* Lu4ScCd5 (P4/mmm, #123): MS-B86bl density of states within about 0.2 eV of the Fermi level 0.709 states/eV per atom
* nickel nitride (P6322, #182), +1% [1-100] uniaxial strain, lateral dimensions fixed: r2SCAN+rVV10 density of states within about 0.2 eV of the Fermi level 0.577 states/eV per atom
* In2Hf3N4 (P-3m1, #164): DFT (PBEsol) density of states within about 0.2 eV of the Fermi level 0.226 states/eV per atom
* Ba2RuPdZn (Imm2, #44), lattice fixed to that of Ca2RuPdZn: r2SCAN meta-GGA density of states within about 0.2 eV of the Fermi level 0.308 states/eV per atom
* Sc4SnC2Se (P-6m2): r2SCAN meta-GGA density of states within about 0.2 eV of the Fermi level 0.203 states/eV per atom
* Ir2InB (Cmcm, #63), under uniaxial strain of -0.5% in the [010] direction: DFT (PBEsol) (remark: doubtful: the average over energy may be far from the value at the Fermi level itself, and can even change the other way) density of states within about 0.2 eV of the Fermi level 0.312 states/eV per atom
* VCrFe (P4/nmm, #129): DFT (PBEsol) density of states within about 0.2 eV of the Fermi level 0.673 states/eV per atom, spin polarisation near the Fermi level -1.03 %, largest spin moment on one atom 1.760 μB, magnetocrystalline anisotropy (positive for an easy axis) -0.007 meV/atom, magnetocrystalline anisotropy per volume (positive for an easy axis) -0.093 MJ/m³, orbital moment of the most magnetic element 0.035 μB
* IrAl2 (Fm-3m): SCAN density of states within about 0.2 eV of the Fermi level 0.393 states/eV per atom, mean Fermi velocity 8.909 10⁵ m/s
* Mg3La3Pt2Pd (P-62m, #189), (0001) in-plane biaxial strain of +1%: DFT (PBEsol) density of states within about 0.2 eV of the Fermi level 0.720 states/eV per atom, energy relative to the unstrained cell 1.145 meV/atom, mean in-plane stress, positive in tension 0.759 GPa
* ScPtAuCu (Pmmm, #47), (001) in-plane biaxial strain of +0.75%: DFT (PBEsol) density of states within about 0.2 eV of the Fermi level 0.610 states/eV per atom, mean Fermi velocity 4.038 10⁵ m/s, energy relative to the unstrained cell 0.395 meV/atom, mean in-plane stress, positive in tension 1.115 GPa
* V2WSi6 (C222, #21), under uniaxial strain of +1% in the [001] direction: DFT-LDA density of states within about 0.2 eV of the Fermi level 0.491 states/eV per atom
* YHfIr2 (P4/mmm, #123): DFT-LDA density of states within about 0.2 eV of the Fermi level 0.686 states/eV per atom, mean Fermi velocity 4.081 10⁵ m/s
* inverse perovskite La3InN, (001) in-plane biaxial strain of +4.5%: WC+SOC density of states within about 0.2 eV of the Fermi level 0.568 states/eV per atom
* Y2Ni3ZnGe4 (P-4m2, #115): DFT-LDA density of states within about 0.2 eV of the Fermi level 0.383 states/eV per atom
* ZrPt6Cu (P4/mmm, #123), pressurized to 4 GPa: HSE06 hybrid DFT density of states within about 0.2 eV of the Fermi level 0.593 states/eV per atom
* LaRe2B2 (I4/mmm, #139): HSE06 hybrid DFT density of states within about 0.2 eV of the Fermi level 0.319 states/eV per atom
* BaAu2AlGa (Pmm2, #25), shear strain of +1.2% between the [010] and [001] directions: vdW-DF2 density of states within about 0.2 eV of the Fermi level 0.601 states/eV per atom
* IrMn7 (Fm-3m, #225), under uniaxial strain of -0.5% in the [001] direction: DFT (PBEsol) density of states within about 0.2 eV of the Fermi level 1.513 states/eV per atom, largest spin moment on one atom 0.000 μB, energy relative to the unstrained cell 0.235 meV/atom, uniaxial stress, positive in tension -1.387 GPa
* NbPtCu4 (F-43m, #216), (001) in-plane biaxial strain of +2.4%: SG4 density of states within about 0.2 eV of the Fermi level 0.601 states/eV per atom, energy relative to the unstrained cell 14.39 meV/atom, mean in-plane stress, positive in tension 7.585 GPa
* ZrNi8 (I4/mmm, #139): DFT (PBEsol) density of states within about 0.2 eV of the Fermi level 1.336 states/eV per atom, spin polarisation near the Fermi level -44.19 %, largest spin moment on one atom 0.280 μB
* Co2Al3Ni3 (Pm, #6), lattice fixed to that of Co2Pd3Ni3: r2SCAN meta-GGA density of states within about 0.2 eV of the Fermi level 0.514 states/eV per atom, spin polarisation near the Fermi level -34.94 %, largest spin moment on one atom 1.733 μB
* Hf2Pt3 (Cmcm, #63): SOGGA density of states within about 0.2 eV of the Fermi level 0.460 states/eV per atom
* Sr5LaN4 (C2/m, #12), (100) in-plane biaxial strain of +0.5%: r2SCAN meta-GGA (remark: doubtful: the average over energy may be far from the value at the Fermi level itself, and can even change the other way) density of states within about 0.2 eV of the Fermi level 0.284 states/eV per atom
* Ag2CuGa2 (I4mm): r2SCAN meta-GGA density of states within about 0.2 eV of the Fermi level 0.291 states/eV per atom
* VAu3 (P63/mmc, #194): HSE06 hybrid DFT (remark: not the ground state) density of states within about 0.2 eV of the Fermi level 0.464 states/eV per atom, spin polarisation near the Fermi level 28.01 %, largest spin moment on one atom 2.869 μB
* AlSbSe2Te (P3m1, #156): HSE06+D3(BJ) density of states within about 0.2 eV of the Fermi level 0.030 states/eV per atom
* Nb6ZnBi2 (P-62m), on the lattice of Zr6ZnBi2: r2SCAN meta-GGA density of states within about 0.2 eV of the Fermi level 0.781 states/eV per atom
* alpha-TiPd, -3.6% [100] uniaxial strain, lateral dimensions fixed: r2SCAN meta-GGA density of states within about 0.2 eV of the Fermi level 1.011 states/eV per atom, mean Fermi velocity 3.211 10⁵ m/s, uniaxial stress, positive in tension -10.69 GPa
* niobium dioxide (I41/amd, #141): LDA (VWN) density of states within about 0.2 eV of the Fermi level 0.255 states/eV per atom
* Y5N (R-3m), -0.75% uniaxial strain along [1-100]: DFT (PBEsol) density of states within about 0.2 eV of the Fermi level 1.028 states/eV per atom, energy relative to the unstrained cell 0.444 meV/atom, uniaxial stress, positive in tension -0.737 GPa
* strontium ferromolybdate (P4/mmm, #123): TASK density of states within about 0.2 eV of the Fermi level 0.271 states/eV per atom, spin polarisation near the Fermi level 12.42 %, largest spin moment on one atom 4.163 μB
* SnCdSSe (Pm): vdW-DF-cx density of states within about 0.2 eV of the Fermi level 0.080 states/eV per atom